DFT results

1. Si, nitrogen interstitial neighboring a substitutional arsenic atom, charge +1, spin 1/2, about C1 symmetry, nucleus: Si with 4 Si at 2.36 to 2.45 Å, 5.67 Å from the atom with the most spin: PBEsol on HSE06 geometries (remark: this charge is never the stable one) Voronoi spin population of the atom 0.056 electrons
2. zinc-blende SiGe [F-43m], carbon interstitial, an ordered alloy, charge +1, spin 1/2, about C2v symmetry, nucleus: Si with 4 Ge at 2.33 to 2.41 Å, 3.49 Å from the atom with the most spin, mean of 2 alike: DD-PBE0 on HSE06 geometries (remark: sensitive to the k-mesh) Voronoi spin population of the atom 0.027 electrons
3. beta-Si<sub>3</sub>N<sub>4</sub>, titanium at the silicon position, charge -2, spin 1, about Cs symmetry, nucleus: Ti with 5 N at 1.96 to 2.67 Å, part of the defect and with the most spin: r2SCAN on HSE06 geometries Voronoi spin population of the atom 1.399 electrons
4. m-HfO<sub>2</sub>, hydrogen interstitial neighboring a vacancy on the oxygen sublattice, charge -2, spin 1/2, on the O site with 4 Hf at a mean 2.20 Å, about C1 symmetry, nucleus: Hf with 7 O at 2.05 to 2.33 Å and 1 H at 2.49 Å, 5.67 Å from the atom with the most spin: HSE06 Voronoi spin population of the atom 0.001 electrons
5. 3C-SiC [F-43m], N on C's site next to a vacancy of Si, 3C polytype, charge 0, spin 3/2, about C3v symmetry, nucleus: Si with 4 C at 1.84 to 1.90 Å, 1.84 Å from the atom with the most spin, mean of 6 alike: HSE06 (remark: a state with opposed spins is lower; not HSE06's ground state) Voronoi spin population of the atom 0.010 electrons, s-orbital spin population in the atom's PAW sphere -0.004 electrons, N<sub>p</sub>↑ − N<sub>p</sub>↓ in the atom's PAW sphere -0.009 electrons, atomic d spin population ρ<sub>d</sub> (PAW sphere) 0.012 electrons
6. alpha-quartz SiO<sub>2</sub> [P3<sub>2</sub>21], carbon at the silicon position neighboring carbon at the silicon position, charge +1, spin 1/2, about C1 symmetry, nucleus: C with 3 O at 1.20 to 1.34 Å, part of the defect, 2.62 Å from the atom with the most spin: r2SCAN on HSE06 geometries Voronoi spin population of the atom -0.001 electrons
7. rutile SnO<sub>2</sub>, vacancy on the tin sublattice, charge -3, spin 1/2, about C1 symmetry, nucleus: Sn with 6 O at 2.04 to 2.08 Å, 3.97 Å from the atom with the most spin: HSE06 Voronoi spin population of the atom 0.000 electrons
8. HfZrO4 [Pc], vacancy of O next to a vacancy of O, polar orthorhombic phase, Hf and Zr in alternate (001) planes, charge -1, spin 1/2, on the O site with 2 Hf and 2 Zr at a mean 2.19 Å and the O site with 2 Hf and 2 Zr at a mean 2.19 Å, about C1 symmetry, nucleus: Zr with 5 O at 2.12 to 2.28 Å, with the most spin: DD-PBE0 on HSE06 geometries (remark: this charge is never the stable one) Voronoi spin population of the atom 0.377 electrons
9. alpha-Al<sub>2</sub>O<sub>3</sub>, iron interstitial, charge +3, spin 1/2, about Ci symmetry, nucleus: Fe with 6 O at 1.88 to 1.89 Å and 2 Al at 2.27 Å, part of the defect and with the most spin: HSE06 Voronoi spin population of the atom 0.975 electrons, s-orbital spin population in the atom's PAW sphere 0.006 electrons, N<sub>p</sub>↑ − N<sub>p</sub>↓ in the atom's PAW sphere 0.011 electrons, atomic d spin population ρ<sub>d</sub> (PAW sphere) 0.963 electrons
10. hafnon (HfSiO<sub>4</sub>), vacancy on the oxygen sublattice, charge -3, spin 1/2, about Cs symmetry, nucleus: Hf with 6 O at 2.20 to 2.74 Å, 1 Si at 2.53 Å and 1 Hf at 3.06 Å, with the most spin: r2SCAN on HSE06 geometries (remark: the state is in doubt) Voronoi spin population of the atom 0.354 electrons
11. sinoite (Si<sub>2</sub>N<sub>2</sub>O), nitrogen antisite on the oxygen site, charge +1, spin 1, about Cs symmetry, nucleus: Si with 1 O at 1.62 Å and 3 N at 1.71 to 1.74 Å, 4.17 Å from the atom with the most spin, mean of 2 alike: DD-PBE0 on HSE06 geometries (remark: HSE06, which gave the structure, may spread the hole too far) Voronoi spin population of the atom 0.003 electrons